DFT results

[PBEsol ΔSCF on r²SCAN+rVV10 geometries] bare (0001)-oriented cobalt surface, surface Co atom (bonded to 9 Co, and to Cl and Ta of the adsorbate; 0.1 Å above the adsorbate-free surface's top heavy atom; one of 2 alike) beside intact adsorbed TaCl5, at a coverage of 1.19/nm² (remark: its lab check passed, but had no case like this; about the mean of a spin-split line): binding energy offset of the cobalt 2p3/2 photoemission peak from the substrate's own peak = -0.13 eV
[r²SCAN ΔSCF on r²SCAN+rVV10 geometries] pristine CoSi2(111) terminated by a complete Si–Co–Si triple layer, surface Co atom (bonded to 7 Si, and to Cl of the adsorbate; 0.4 Å below the adsorbate-free surface's top heavy atom) beside intact adsorbed MoOCl4, at a coverage of 0.91/nm² (remark: its lab check passed, but had no case like this; partly dissociated, with a bond stretched by over 18%; at best metastable, as a reacted form is lower): binding energy offset of the cobalt 2p3/2 photoemission peak from the substrate's own peak = -0.27 eV, initial-state Co 2p3/2 chemical shift referenced to the substrate signal = -0.08 eV, final-state (screening) contribution to the Co 2p3/2 binding energy shift from the substrate line = -0.19 eV